Computed values

According to PBEsol on HSE06 geometries, Te on O's site in bixbyite In2O3 (Ia-3) (charge +1, spin 1/2, about C1 symmetry, nucleus: Te with 1 O at 2.25 Å and 4 In at 2.55 to 3.06 Å, part of the defect and with the most spin) (remark: this charge is never the stable one; the isotropic part lacks core polarization; in a test radical the isotropic part was over 25% off the all-electron value) has an isotropic ¹²⁵Te hyperfine coupling a of -1347 MHz and an axial ¹²⁵Te hyperfine coupling b (A∥ = a + 2b) of -325 MHz. According to r2SCAN on HSE06 geometries, a Ga vacancy adjacent to P-site Te in zinc-blende GaP (F-43m, #216) (charge -1, spin 1/2, about Cs symmetry, nucleus: Te with 3 Ga at 2.60 to 2.63 Å, part of the defect, 3.59 Å from the atom with the most spin) (remark: rough, as it's sensitive to the k-mesh; the isotropic part lacks core polarization; in a test radical the isotropic part was over 25% off the all-electron value) has an isotropic ¹²⁵Te hyperfine coupling a of -73.1 MHz and an axial ¹²⁵Te hyperfine coupling b (A∥ = a + 2b) of -12.3 MHz.